Computed values

According to rev-vdW-DF2, InCdCsP2(100) surface (space group C2/m) (13.7 Å thick film) has a CBM depth below vacuum of 3.13 eV.
At the DFT (PBEsol) level, Te on the Cl site (Te_{Cl}) in a sheet of HfS2Cl2 (site fraction 1/12) shows a CBM depth below vacuum of 5.34 eV.
According to DFT (PBEsol), the (110) surface of BeZnS2 (space group I-42d) (5.4 Å film) has a CBM depth below vacuum of 3.94 eV.
According to HISS, the (010) surface of BaAu4As2 (space group C2/m) (13.2 Å film) has a CBM depth below vacuum of 3.89 eV.
At the r²SCAN+rVV10 level, a neutral vacant Mo site (Va_{Mo}) in a sheet of MnTeMoO6 (simulation box of 36 atoms) (remark: doubtful) shows a CBM depth below vacuum of 5.25 eV.
According to N12, a sheet of Zr2TiSn2Se10 (space group C2/m) (2 layers) has a CBM depth below vacuum of 5.20 eV.
According to DFT (r2SCAN), a sheet of SiBiTe3 (space group R-3) (3 layers) has a CBM depth below vacuum of 3.89 eV.
At the rev-vdW-DF2 level, a two-dimensional (2D) nanosheet of Ge2Bi2Se5 (space group P-3m1) (2 ML) shows a CBM depth below vacuum of 5.05 eV.